Simulation summary

PBEsol on r2SCAN+rVV10 geometries run on W/o-HfO₂/W stack in short circuit ((001)-oriented Pca2_1 film, (110)-oriented metal), 8 cation planes thick, bcc W strained to fit the film, abrupt single-domain model, polarization counted from cubic fluorite (remark: the same calculation in r2SCAN+rVV10 missed its lab check; includes any change in the interface's bonding) finished: change in the electron barrier on polarization switching (pointing away from the electrode minus toward it) = -0.45 eV
PBEsol with a finer k-mesh on r2SCAN+rVV10 geometries run on a shorted capacitor of wurtzite AlN (0001) between Ti-ended TiN(111) electrodes, 8 cation planes thick, rock-salt TiN strained to fit the film, abrupt single-domain model, with 2/3 N added for each outermost cation at its top interface, at the bottom electrode (remark: the same calculation in r2SCAN+rVV10 missed its lab check; an electrode reconstructed; includes any change in the interface's bonding) finished: change in the electron barrier on polarization switching (pointing away from the electrode minus toward it) = -0.31 eV
PBEsol on r2SCAN+rVV10 geometries run on a shorted capacitor of polar (Pca21) Hf0.5Zr0.5O2 (001) between Ti-ended TiN(111) electrodes, 8 cation planes thick, ordered alloy, rock-salt TiN strained to fit the film, abrupt single-domain model, polarization counted from cubic fluorite, with Ta in place of the metal of the electrode's first plane at its top interface, at the bottom electrode (remark: the same calculation in r2SCAN+rVV10 missed its lab check; includes any change in the interface's bonding) finished: change in the electron barrier on polarization switching (pointing away from the electrode minus toward it) = 0.46 eV
PBEsol with a finer k-mesh on r2SCAN+rVV10 geometries run on Mo/o-Hf₀.₅Zr₀.₅O₂/Mo stack in short circuit ((001)-oriented Pca2_1 film, (110)-oriented metal), 8 cation planes thick, ordered alloy, bcc Mo strained to fit the film, single domain, polarization counted from cubic fluorite, with In in place of all the outermost cations and 1/2 O removed for each outermost cation at its top interface, at the bottom electrode (remark: the same calculation in r2SCAN+rVV10 missed its lab check; an interface reacted; includes any change in the interface's bonding) finished: change in the electron barrier on polarization switching (pointing away from the electrode minus toward it) = 0.30 eV